GGA-PBE gives Sc2CaSi2O8 (space group P-3c1, #165) (-1.6% biaxial strain in the (0001) plane) an energy relative to the unstrained cell of 2.953 meV/atom and a mean in-plane stress, positive in tension of -1.914 GPa.
GGA-PBEsol predicts that tetragonal ZrO2 (-1.5% uniaxial strain along [001]) has an energy relative to the unstrained cell of 2.637 meV/atom and a uniaxial stress, positive in tension of -4.851 GPa.
GGA-PBEsol gives ordered W0.75Mo0.25O3 (space group Pmm2, #25) (+1.6% biaxial strain in the (001) plane, other dimensions held) (remark: doubtful) an energy relative to the unstrained cell of 11.39 meV/atom.
MEAM (force field) predicts that FeCoNi2 (space group Pmm2) (-3% biaxial strain in the (001) plane) has an energy relative to the unstrained cell of 19.86 meV/atom and a mean in-plane stress, positive in tension of -9.822 GPa.
HSEsol gives ScGaP2O8 (space group P-4) (+2% biaxial strain in the (001) plane, other dimensions held) (remark: doubtful: it includes the strain energy of another functional's geometry) an energy relative to the unstrained cell of 0.847 meV/atom.
PBE+D3 gives Sb2SSeTe (space group R3m, #160) (-0.75% biaxial strain in the (0001) plane) an energy relative to the unstrained cell of 0.912 meV/atom and a mean in-plane stress, positive in tension of -0.676 GPa.
GGA-PBE predicts that AlGa2P3 (space group P3m1, #156) (-0.5% biaxial strain in the (11-20) plane) has an energy relative to the unstrained cell of 0.625 meV/atom and a mean in-plane stress, positive in tension of -0.869 GPa.
EAM (force field) predicts that Pt3Co3Fe2 (space group P-4m2, #115) (+2.4% uniaxial strain along [001]) has an energy relative to the unstrained cell of 1.752 meV/atom and a uniaxial stress, positive in tension of 2.024 GPa.
PET-OMat-S+D3(BJ) (machine-learned potential) predicts that ordered InP0.5As0.5 (space group P3m1, #156) (+2% biaxial strain in the (0001) plane) has an energy relative to the unstrained cell of 8.019 meV/atom and a mean in-plane stress, positive in tension of 2.309 GPa.
GFN1-xTB (tight binding) gives ordered W0.5Mo0.5SSe (space group P-6m2, #187) (+3% biaxial strain in the (0001) plane) an energy relative to the unstrained cell of 18.81 meV/atom and a mean in-plane stress, positive in tension of 5.272 GPa.
PET-OMAD-S (machine-learned potential) gives ordered Sn0.25Si0.25Ge0.5 (space group R3m, #160) (-1% biaxial strain in the (10-10) plane) an energy relative to the unstrained cell of 1.692 meV/atom and a mean in-plane stress, positive in tension of -1.123 GPa.
GGA-PBE gives ordered Hg0.5Cd0.5CO3 (space group R-3, #148) (+4.5% biaxial strain in the (0001) plane) (remark: doubtful) an energy relative to the unstrained cell of 19.97 meV/atom.
PET-MAD-S 1.6 (machine-learned potential) predicts that an atomically thin sheet of TaHfSSe3 (-0.8% biaxial strain in its plane) has an energy relative to the unstrained cell of 1.406 meV/atom and a mean in-plane stress, positive in tension of -0.754 N/m.
SevenNet-0 (machine-learned potential) predicts that ZrHfCSe (space group R3m, #160) (-1.2% biaxial strain in the (0001) plane) has an energy relative to the unstrained cell of 3.521 meV/atom and a mean in-plane stress, positive in tension of -2.909 GPa.
MACE-MPA-0 (machine-learned potential) predicts that Fe2Mn (space group C2/m, #12) (+1.2% uniaxial strain along [001]) has an energy relative to the unstrained cell of 1.192 meV/atom and a uniaxial stress, positive in tension of 2.858 GPa.
GGA-PBEsol predicts that 4H-ZnS (-1.5% biaxial strain in the (0001) plane) has an energy relative to the unstrained cell of 4.645 meV/atom and a mean in-plane stress, positive in tension of -2.454 GPa.